DFT results

compound	space group	case	method	remark	result
C	Fd-3m	F on C's site, charge +1, no free-carrier scattering	PBEsol (partly with r2SCAN force constants) + T-matrix and Boltzmann transport	the same calculation in r2SCAN missed its lab check on dopants that give free carriers; rough, as it's largely extrapolated to long waves; from a small supercell, whose images affect the defect strongly	lattice thermal conductivity κL (300 K, 1e21 defects/cm³) 222 W/m-K
magnesium oxide	Fm-3m	K incorporated on the Mg sublattice (K_Mg), N_defect = 1e20 cm^-3, charge state -1, free-carrier scattering omitted	HSE06 (partly with r2SCAN force constants) + T-matrix and Boltzmann transport	the same calculation in r2SCAN missed its lab check on dopants that give free carriers; the defect's scattering is probably a little low	kL (T = 300 K, boundary scattering length 20 nm) 16.5 W/m-K; kL (T = 300 K, boundary scattering length 100 nm) 25.8 W/m-K; kL (T = 300 K, boundary scattering length 1000 nm) 35.0 W/m-K
indium gallium zinc oxide	R3m	Hf incorporated on the Zn sublattice (Hf_Zn), ordered approximant, 1e20 defects/cc, each with charge +2, excl. free-carrier scattering, directional avg.	HSE06 (partly with r2SCAN force constants) + T-matrix and Boltzmann transport	the same calculation in r2SCAN missed its lab check on dopants that give free carriers; the defect's scattering is probably a little low; the real, disordered material conducts heat much less well	kL (T = 300 K, boundary scattering length 20 nm) 4.98 W/m-K; kL (T = 300 K, boundary scattering length 100 nm) 8.24 W/m-K; kL (T = 300 K, boundary scattering length 1000 nm) 13.6 W/m-K
4H-silicon carbide	P63mc	Cu incorporated on the C sublattice (Cu_C), 4H polytype, C k site, charge state +3, Cu relaxed off-site, free-carrier scattering neglected, directionally averaged	r2SCAN + T-matrix and Boltzmann transport	this method missed its lab check on dopants that give free carriers; the defect's scattering is probably a little low; may not be converged in the phonon mesh; rough, as it's largely extrapolated to long waves	lattice thermal conductivity κL (300 K, 1e21 defects/cm³) 52.5 W/m-K
bromellite (beryllium oxide)	-	C incorporated on the Be sublattice (C_Be), +2 charge state, 1 × 10²⁰ defects per cm³, excluding scattering by free carriers, isotropic average	HSE06 (partly with r2SCAN force constants) + T-matrix and Boltzmann transport	the same calculation in r2SCAN missed its lab check on dopants that give free carriers; the defect's scattering is probably a little low	lattice thermal conductivity κL at 300 K including only the force-constant perturbation of the defect 191 W/m-K
bixbyite In2O3	Ia-3	interstitial F, charge -1, no free-carrier scattering	HSE06 (partly with r2SCAN force constants) + T-matrix and Boltzmann transport	the same calculation in r2SCAN missed its lab check on dopants that give free carriers; the defect's scattering is probably a little low	lattice heat conductivity for 1 × 10¹⁷ defects per cubic centimetre at 300 K 12.8 W/m-K; kL (300 K, defect conc. 1e18 cm⁻³) 12.7 W/m-K; lattice heat conductivity for 1 × 10¹⁹ defects per cubic centimeter at 300 K 12.7 W/m-K; lattice thermal conductivity at 300 K for a defect concentration of 1 × 10²⁰ cm⁻³ 12.0 W/m-K; lattice thermal conductivity κL (300 K, 1e21 defects/cm³) 8.76 W/m-K
diamond cubic silicon	Fd-3m	substitutional Zn dopant (Zn_Si), N_defect = 1e20 cm^-3, charge state -2, free-carrier scattering omitted	HSE06 (partly with r2SCAN force constants) + T-matrix and Boltzmann transport	the same calculation in r2SCAN missed its lab check on dopants that give free carriers	kL (T = 300 K, boundary scattering length 20 nm) 13.3 W/m-K; kL (T = 300 K, boundary scattering length 100 nm) 25.7 W/m-K; kL (T = 300 K, boundary scattering length 1000 nm) 43.1 W/m-K
wurtzite aluminum nitride	-	Mn incorporated on the Al sublattice (Mn_Al), charge state 0, 4 unpaired spins, isotropic average	PBEsol (partly with r2SCAN force constants) + T-matrix and Boltzmann transport	the same calculation in r2SCAN missed its lab check; leaves out scattering by the defect's spin or reorientation; sensitive to a small gap between the defect's levels	lattice heat conductivity for 1 × 10¹⁷ defects per cubic centimetre at 300 K 311 W/m-K; kL (300 K, defect conc. 1e18 cm⁻³) 302 W/m-K; lattice heat conductivity for 1 × 10¹⁹ defects per cubic centimeter at 300 K 245 W/m-K; lattice thermal conductivity at 300 K for a defect concentration of 1 × 10²⁰ cm⁻³ 125 W/m-K; lattice thermal conductivity κL (300 K, 1e21 defects/cm³) 40.2 W/m-K
zincblende indium arsenide	-	Se incorporated on the As sublattice (Se_As), N_defect = 1e20 cm^-3, charge state +1, free-carrier scattering omitted	PBEsol (partly with r2SCAN force constants) + T-matrix and Boltzmann transport	the same calculation in r2SCAN missed its lab check on dopants that give free carriers; the defect's scattering is probably a little low; the host's gap nearly or wholly closes in this functional	lattice thermal conductivity κL at 300 K including only the force-constant perturbation of the defect 18.1 W/m-K
zinc-blende GaAs	F-43m	Se on As's site, charge +1, no free-carrier scattering	HSE06 (partly with r2SCAN force constants) + T-matrix and Boltzmann transport	the same calculation in r2SCAN missed its lab check on dopants that give free carriers; the defect's scattering is probably a little low	lattice heat conductivity for 1 × 10¹⁷ defects per cubic centimetre at 300 K 46.2 W/m-K; kL (300 K, defect conc. 1e18 cm⁻³) 46.1 W/m-K; lattice heat conductivity for 1 × 10¹⁹ defects per cubic centimeter at 300 K 45.6 W/m-K; lattice thermal conductivity at 300 K for a defect concentration of 1 × 10²⁰ cm⁻³ 41.2 W/m-K; lattice thermal conductivity κL (300 K, 1e21 defects/cm³) 25.8 W/m-K
zincblende indium phosphide	-	Au incorporated on the In sublattice (Au_In), N_defect = 1e20 cm^-3, charge state -2, free-carrier scattering omitted	r2SCAN + T-matrix and Boltzmann transport	this method missed its lab check on dopants that give free carriers; the defect's scattering is probably a little low	kL (T = 300 K, boundary scattering length 20 nm) 3.58 W/m-K; kL (T = 300 K, boundary scattering length 100 nm) 7.45 W/m-K; kL (T = 300 K, boundary scattering length 1000 nm) 13.3 W/m-K
zincblende gallium antimonide	-	Mg incorporated on the Ga sublattice (Mg_Ga), N_defect = 1e20 cm^-3, charge state -1, free-carrier scattering omitted	PBEsol (partly with r2SCAN force constants) + T-matrix and Boltzmann transport	the same calculation in r2SCAN missed its lab check on dopants that give free carriers; the host's gap nearly or wholly closes in this functional	lattice thermal conductivity κL at 300 K in the mass-only approximation for defect scattering 27.1 W/m-K
α-alumina	-	Zr incorporated on the Al sublattice (Zr_Al), +1 charge state, 1 × 10²⁰ defects per cm³, excluding scattering by free carriers, isotropic average	PBEsol (partly with r2SCAN force constants) + T-matrix and Boltzmann transport	the same calculation in r2SCAN missed its lab check on dopants that give free carriers	lattice thermal conductivity κL at 300 K in the mass-only approximation for defect scattering 29.8 W/m-K
beta-silicon nitride	P63/m	Be incorporated on the Si sublattice (Be_Si), -2 charge state, 1 × 10²⁰ defects per cm³, excluding scattering by free carriers, isotropic average	HSE06 (partly with r2SCAN force constants) + T-matrix and Boltzmann transport	the same calculation in r2SCAN missed its lab check on dopants that give free carriers; the defect's scattering is probably a little low; the change in the bonds probably reaches beyond the atoms calculated; this method makes the pure crystal's conductivity far too high	kL (T = 300 K, boundary scattering length 20 nm) 21.9 W/m-K; kL (T = 300 K, boundary scattering length 100 nm) 52.2 W/m-K; kL (T = 300 K, boundary scattering length 1000 nm) 108 W/m-K